bulk BP (F-43m) in which C substitutes for 3.12% of the B (N_C = 1.3×10²¹ cm⁻³), periodic array of neutral dopants, at the undoped r2SCAN lattice, no spin-orbit coupling
functional: HSE06 on r2SCAN geometries
remark: not checked against measurements
spectral weight kept by the unfolded band (at the Fermi surface): 61 %
share of the band on C (at the Fermi surface): 7.5 %
share of the band on the replaced atom before doping (at the Fermi surface): 1.2 %